First-principles data

At the DFT (PBEsol) level, HfSb₂VZr₅ (Amm2, orthorhombic) shows a density ρ of 8.170 g/cc, an average nearest-neighbor distance of 2.822 Å, a cell length a of 3.670 Å, a lattice parameter b of 13.40 Å, a unit-cell edge length c of 7.679 Å and a Zr–neighbour distance averaged over the 2 closest atoms of 2.772 Å. At the HSE06 hybrid DFT level, a (010) slab of GeSc₆Te₅ (C2/m, monoclinic) (6.1-Å-thick slab) (remark: doubtful: it includes the strain energy of another functional's geometry) shows a specific surface energy of 0.62 J m⁻². At the DFT (PBEsol) level, Cu₂HfS₃ (C2/m, monoclinic) shows a cell volume per atom of 17.8 Å³ per atom. According to SevenNet-0 (machine-learned potential), Au₅Cu₄ (I4/mmm, tetragonal) has an elastic constant C44 of 32.70 GPa, a ν (Hill average) of 0.433, an isotropic aggregate V_P of 3.357 km s⁻¹, a polycrystalline transverse sound velocity of 1.150 km s⁻¹ and a Debye temperature from elastic constants of 156.4 K. According to SCAN, a neutral O vacancy (site 3 of 4) in Mg7ZnO8 (P4/mmm) (32-atom cell, from the pure elements) (remark: doubtful: it includes the strain energy of another functional's geometry) has a formation energy E_f of 6.25 eV. According to PET-MAD-S 1.6 (machine-learned potential), F₃Sn (Fm-3m, cubic) has a cell volume per atom of 20.9 Å³ per atom. According to r2SCAN meta-GGA, a (110) film of LaO (about 10 Å thick, with Er for the outermost La) has a D(E) averaged from about 0.2 eV below to about 0.2 eV above E_F of 0.686 states/eV per atom, a spin polarization near the Fermi level of -37.65 % and a max. atomic spin moment m_s of 2.674 Bohr magnetons. According to PBEsol+DMFT, substitutional Sn on the In site (4-fold site) in In₄MgMnS₈ (R3m, rhombohedral) (1-in-8 replacement) (remark: not the ground state) has a highest long-lived on-site d-electron moment in the paramagnetic (PM) phase of 4.476 Bohr magnetons and a largest instantaneous d-shell magnetic moment of 4.521 Bohr magnetons. At the HSE06 hybrid DFT level, Cd2ZnSSe2 (Pm) shows a calculated maximum bandgap in the neighbourhood of the Fermi energy of 1.736 eV and a calculated E_gap (HOMO-LUMO) of 1.736 eV. According to EAM (force field), Co₂CuNi (I-4m2, tetragonal) has a polycrystalline shear modulus in the Voigt-Reuss-Hill approximation of 68.63 GPa, a VRH Young's modulus of 181.0 GPa, an elastic constant C11 of 214.8 GPa, an elastic constant C12 of 142.3 GPa, an elastic constant C13 of 142.6 GPa and an elastic constant C33 of 214.1 GPa. According to DFT (PBEsol), GeNi₅ (Cmmm, orthorhombic) has a cell volume per atom of 10.7 Å³ per atom. According to HSE12s, a (010) slab of GaNOZn (Pmc2₁, orthorhombic) (11.2-Å-thick slab) has a calculated smallest direct gap of 2.914 eV. According to HSE06 hybrid DFT, the neutral O vacancy (2-fold site) in BaHf₂O₆Pb (Amm2, orthorhombic) (supercell of 30 atoms) has a calculated maximum bandgap in the neighbourhood of the Fermi energy of 2.031 eV and a calculated E_gap (HOMO-LUMO) of 1.543 eV. At the r2SCANh level, ordered PbZr₀.₅Ti₀.₅O₃ (Cm, monoclinic) shows a calculated maximum bandgap in the neighbourhood of the Fermi energy of 3.901 eV and a calculated E_gap (HOMO-LUMO) of 3.901 eV. According to r2SCAN meta-GGA, CuRh₃ (I4/mmm, tetragonal) has a cell length a of 3.748 Å, a unit-cell edge length c of 15.13 Å, a density ρ of 11.63 g/cc, an average nearest-neighbor distance of 2.650 Å and a min. internuclear distance of 2.650 Å. According to r2SCAN meta-GGA, VAu3 (Pm-3m) has a cell length a of 4.090 Å, a density ρ of 15.58 g/cc, an average nearest-neighbor distance of 2.892 Å and an Au–neighbour distance averaged over the 12 closest atoms of 2.892 Å. At the HSE06 hybrid DFT level, the (001) surface of BaPt4In6 (I-42m) (5.0 Å film) shows a D(E) averaged from about 0.2 eV below to about 0.2 eV above E_F of 0.440 states/eV per atom. According to DFT-LDA, LuPt₂Si₂ (P4/nmm, tetragonal) has a D(E) averaged from about 0.4 eV below to about 0.4 eV above E_F of 0.446 states/eV per atom. According to DFT-LDA, ordered GaSe₀.₂₅S₀.₇₅ (Cm, monoclinic) has a formation enthalpy of -0.72 eV/atom. At the DFT-LDA level, a sheet of ILaTl (P-3m1, trigonal) (2-layer) shows an ionization potential (IP) of 4.25 eV. At the mBEEF level, AlC₂SiTi₄ (P-6m2, hexagonal) shows a D(E) averaged from about 0.4 eV below to about 0.4 eV above E_F of 0.376 states/eV per atom. At the HSEsol level, LaLuO3 (Pnma) shows a calculated E_g of 6.28 eV. When it is measured, the optical gap is 5.6 eV (perovskite). At the SCAN0 level, a neutral native F interstitial in BiFS (Pnma, orthorhombic) (supercell of 24 atoms) shows a calculated E_gap (HOMO-LUMO) of 2.347 eV, a total spin moment m_s of the cell of 1 Bohr magnetons and a max. atomic spin moment m_s of 0.463 Bohr magnetons. According to r2SCAN meta-GGA, neutral antisite Si on the As sublattice in ordered CdSn₀.₅Si₀.₅As₂ (I-42m, tetragonal) (supercell of 32 atoms) has a mean outward relaxation of the nearest neighbours around the defect of -0.063 Å and a maximum host-atom displacement of 0.092 Å. At the DFT (PBEsol) level, Ta2Pd4Hg3 (C2/m) shows a calculated E_g of 0.00 eV. At the PET-OMat-S (machine-learned potential) level, cobalt digermanide (Fm-3m, cubic) shows a K_0 of 130 GPa. At the MACE-MPA-0 (machine-learned potential) level, substitutional Pb on the Bi site in BiCsO₂ (C2/c, monoclinic) (1-in-8 replacement) shows a ΔE_sub of 0.87 eV. At the DFT (PBEsol) level, Co₃Cu₁₀Ni₃ (Cmmm, orthorhombic) shows a D(E) averaged from about 0.4 eV below to about 0.4 eV above E_F of 1.090 states/eV per atom, a spin polarization near the Fermi level of -64.44 %, a max. atomic spin moment m_s of 1.453 Bohr magnetons and a Ni₃Cu₅–Co₃Cu₅ mixing energy (Fmmm endmembers as reference) of 33.78 meV per atom. According to HSE06 hybrid DFT, substitutional Cl on the O site (site 3 of 5) in lead scandium tantalum oxide (Pmm2, orthorhombic) (8.33% Cl-doped) has a calculated maximum bandgap in the neighbourhood of the Fermi energy of 3.443 eV and a calculated E_gap (HOMO-LUMO) of 0.000 eV. According to MS-PBEl, a sheet of silicon monotelluride (P-3m1, trigonal) (2-layer) has a D(E) averaged from about 0.2 eV below to about 0.2 eV above E_F of 0.139 states/eV per atom. According to vdW-DF3-opt1, the (001) surface of Bi2O2S (Pnnm) (7.6 Å film) has an ionization potential (IP) of 5.18 eV. At the HSEsol level, the (010) surface of GdRu2B2 (Fddd) (8.9 Å film) shows a D(E) averaged from about 0.2 eV below to about 0.2 eV above E_F of 0.278 states/eV per atom, a spin polarization near the Fermi level of 10.06 % and a max. atomic spin moment m_s of 7.082 Bohr magnetons.